DFT-r2SCAN gives a (100) slab of LaRhGa [P4/nmm] (10.7 Å thick film) a surface energy of 1.05 J/m2. SG4 predicts that the (0001) surface of Pd3Te2 [R32] (10.6 Å film) (remark: doubtful: it includes the strain energy of another functional's geometry) has a surface energy of 1.17 J/m2.